PtN2O2 [No. 166], substitutional Ag impurity at the Pt site, 1 in 7 by rVV10 -> net μ_spin per cell 1 μB, max. atomic spin moment ms 0.335 μB
intermetallic La8CuSn2(010) surface [No. 2], 6.4 Å film by SG4 -> WF 3.10 eV
intermetallic Mg5VRh6(010) surface [No. 65], 6.5 Å film by N12 -> WF 3.88 eV
intermetallic La4InGa2(10-11) surface [No. 166], 8.9 Å film by DFT-LDA (remark: doubtful: it includes the strain energy of another functional's geometry) -> surface energy γ 0.93 J/m2
monoclinic Ba2CuSi2O7, neutral interstitial Ar, 24-atom cell, from the pure elements by PET-OMat-S (machine-learned potential) -> E_f 2.04 eV
ZnTe (zinc telluride) [No. 59] by PBEsol+D3(BJ) (remark: doubtful: it includes the strain energy of another functional's geometry) -> ΔHf -0.17 eV/atom [experiment: ZnTe (zincblende, F-43m): formation enthalpy = -119.2 kJ/mol, or -0.6177 eV/atom (298 K)]
intermetallic ScPd4Au3 [No. 139] by SevenNet-0 (machine-learned potential) -> lowest optical-branch frequency at the BZ center (negative for an imaginary mode) 69.42 1/cm
Ti6AuAs2 (titanium gold arsenide) [No. 157], neutral missing Ti atom (6-fold site), 27-atom cell by rev-vdW-DF2 -> density of states N(E) averaged over approximately EF ± 0.4 eV 0.949 states/eV per atom
CsMg3CdAs3 (cesium magnesium cadmium arsenide) [No. 25] by DFT (r2SCAN) -> cell parameter a 4.472 angstrom, lattice parameter b 4.495 angstrom, c lattice constant 10.85 angstrom
Mg3PdCu [Cmcm] by HISS -> density of states N(E) averaged over approximately EF ± 0.4 eV 0.267 states/eV per atom
Pt3O4 (platinum oxide) [No. 223], (111) surface plane, 4.8 Å film by hybrid DFT (HSE06) -> E_vac − E_VBM 5.88 eV
intermetallic Ni6Cu5Al [No. 71] by DFT (PBEsol) (remark: without LO-TO splitting) -> highest optical phonon frequency at Γ 337 1/cm
intermetallic Y3PdIn5 [No. 157], neutral Pd interstitial, 27-atom cell by hybrid DFT (HSE06) -> density of states N(E) averaged over approximately EF ± 0.4 eV 0.260 states/eV per atom
β-ZrSi [No. 63], substitutional Cd impurity at the Zr site, 8.33% Cd by r2SCAN+SOC -> density of states N(E) averaged over approximately EF ± 0.4 eV 0.368 states/eV per atom
intermetallic YGaAl2 [No. 123], substitutional Si impurity at the Al site, 1 in 16 by MACE-MPA-0 (machine-learned potential) -> substitution energy E_sub 0.20 eV
W8Cr [I4/mmm], (110) surface, 13.2 Å film by TASK -> density of states N(E) averaged over approximately EF ± 0.2 eV 0.575 states/eV per atom
PtPdSi (platinum palladium silicide) [No. 38], (010) surface plane, 14.9 Å film by DFT (r2SCAN) -> ⟨dNN⟩ 2.406 angstrom, minimum nearest-neighbour distance 2.279 angstrom
Ti5TaAl2C4 [P-3m1], neutral Al-on-Ti antisite (site 2 of 3), 48-atom cell, from the pure elements by DFT (PBEsol) -> E_f 2.06 eV
intermetallic Co4Ni4CuRu5 [No. 6] by DFT (PBEsol) -> average bond length from Cu to its 12 closest atoms 2.583 angstrom, average bond length from Ru to its 12 closest atoms 2.570 angstrom
MgLa2GeO6 [No. 148], substitutional Ca impurity at the La site, 1 in 8 by r2SCAN+D3(BJ)-ATM -> net μ_spin per cell 0.994 μB, max. atomic spin moment ms 0.048 μB
intermetallic TiCoAl2 [No. 166] by DFT (r2SCAN) -> net spin moment 0.48 μB per atom
TiB [Pnma], (110) surface, 6.8 Å film by DFT (r2SCAN) -> surface energy γ 3.29 J/m2
Ni2AuInSb (nickel gold indium antimonide) [No. 156] by DFT (PBEsol) -> stiffness matrix element C33 205.8 GPa, stiffness matrix element C44 46.22 GPa, ν (Hill average) 0.346, vL (polycrystal) 4.181 km/s, transverse elastic wave velocity in the polycrystal 2.027 km/s, elastic Debye temperature θD 265.3 K
Eu2Cu3AuGe4 (europium copper gold germanide) [No. 21] by SevenNet-l3i5 (machine-learned potential) -> transverse elastic wave velocity in the polycrystal 1.773 km/s, elastic Debye temperature θD 222.6 K